{"compound": "Co2FeB", "space_group": "Pnma", "system": "(010) slab, 6.5 Å thick film", "method": "PBEsol+DMFT", "computed energy band gap [eV]": 0.00}
{"compound": "FeRuP4", "space_group": "P2/m", "method": "r2SCAN+rVV10", "computed energy band gap [eV]": 0.48}
{"compound": "Rh5IrV2", "space_group": "Amm2", "method": "WC", "computed energy band gap [eV]": 0.00}
{"compound": "Al3Ga2As3Sb2", "space_group": "Imm2", "system": "(010) slab, 8.3 Å thick film", "method": "HSE06", "computed energy band gap [eV]": 1.27}
{"compound": "HgPb2O2Cl2", "space_group": "C2/m", "system": "(110) slab, 3.7 Å thick film", "method": "HSE03", "computed energy band gap [eV]": 4.02}
{"compound": "Sn2AgPdLa", "space_group": "P4/nmm", "system": "(100) slab, 4.6 Å thick film", "method": "HISS", "computed energy band gap [eV]": 0.00}
{"compound": "CoGa2Al6", "space_group": "P-62m", "system": "(10-10) surface, 17.8 Å film", "method": "HSE03", "computed energy band gap [eV]": 0.00}
{"compound": "TaSeTe", "space_group": "P3m1", "method": "rev-vdW-DF2", "computed energy band gap [eV]": 0.00}